We ran DD-PBE0 on HSE06 geometries on the point defect O_N in cubic boron nitride (charge 0, spin 1/2, about Td symmetry, nucleus: B with 3 N at 1.53 Å and 1 O at 1.65 Å, with the most spin, mean of 4 alike) (remark: this charge is never the stable one; may not be the lowest state of this charge; not fully relaxed; the cell is far too small for this state) and found that its isotropic ¹¹B hyperfine coupling a is 3.66 MHz, its axial ¹¹B hyperfine coupling b (A∥ = a + 2b) is 2.80 MHz, its quadrupole coupling eQVzz/h of ¹¹B is 2.14 MHz and its net spin on the atom (in its Voronoi cell) is 0.036 electrons.
We ran HSE06 hybrid DFT on B on C's site next to B on Si's site in 4H-SiC (P63mc) (4H polytype, charge -1, spin 1/2, on the hexagonal site of Si and the quasi-cubic site of C, about Cs symmetry, nucleus: B with 3 Si at 1.93 to 1.94 Å and 1 B at 2.05 Å, part of the defect and with the most spin) (remark: in a test radical the isotropic part was over 25% off the all-electron value) and found that its isotropic ¹¹B hyperfine coupling a is 51.5 MHz and its axial ¹¹B hyperfine coupling b (A∥ = a + 2b) is 25.0 MHz.